Simulation summary

## a free-standing (001) film of 6 cation layers cut from monoclinic (P21/c) HfO2, with 1 HCl taken up on each face per 26 Å² cell
LDA on r2SCAN+rVV10 geometries results
remark: not checked against measurements
E_surf (mean of both faces, relative to the crystal and free HCl at 0 K): 0.5 J/m2
ΔE vs. bulk m-phase (P21/c) and free HCl at 0 K: 145.9 meV per cation
total-energy change on adsorption per HCl added to the pristine slab (negative if stabilizing): -2.396 eV